First-principles data

With r²SCAN (our DFT code, on a learned potential's structure, mesh ang: 32), we obtain for Mo Σ3(111) with S_i at each of GB sites 1 and 3 a segregation energy per defect of -2.21 eV.
Calculations on a Σ13(510) grain boundary in Mo with C in hole 1 with LDA (VASP, on a learned potential's structure, mesh ang: 32) yield a segregation energy per defect of -2.44 eV.
With r²SCAN (VASP, on a learned potential's structure, cutoff ev: 450, mesh ang: 32, semicore: True), we obtain for the Ru (112̄2) grain boundary with C segregated to interstitial sites 2 and 3 a segregation energy per defect of -0.95 eV and a grain boundary energy of -0.49 J m-2.
Calculations on the second variant of the Σ13(510) copper grain boundary with oxygen occupying interstitial position 2 with PET-MAD (a learned potential) yield a segregation energy per defect of -0.99 eV, a grain boundary energy of 0.55 J m-2 and an excess volume per unit grain boundary area of 0.541 Å.
Calculations on the (112̄4) ruthenium grain boundary containing an interstitial oxygen impurity in cavity 2 with r²SCAN (our DFT code, on a learned potential's structure, mesh ang: 32) yield a segregation energy per defect of -1.26 eV.
Calculations on the C-segregated Σ3(111) Cu GB (5-fold cell, interstitial site 1) with r2SCAN yield a segregation energy per defect of -0.272 eV, a grain boundary energy of -0.128 J m-2, an excess volume per unit grain boundary area of 0.139 Å and a RA of 0.406 fΩ m².